First-principles data

Compound; Case; Method; Remark; Spin-up minus spin-down s-electron count in the atomic PAW sphere [electrons]; n_p↑ − n_p↓ within the atomic PAW sphere [electrons]
amorphous InGaZnO4; "O atom (neighbours Ga at 1.98 Å (which has 5 O), Zn at 2.01 Å (3 O), In at 2.23 Å (6 O), In at 2.23 Å (6 O); 3.23 Å from the defect) at an O vacancy (charge +1; the missing O was bonded to 1 Ga and 3 Zn; nearest metals Zn at 1.8 Å, Zn at 1.9 Å, Zn at 2.6 Å, Ga at 3.0 Å and In at 3.4 Å)"; HSE06 on r2SCAN geometries; "a learned potential made the glass; this form is never the stable one in HSE06"; 0.003; 0.031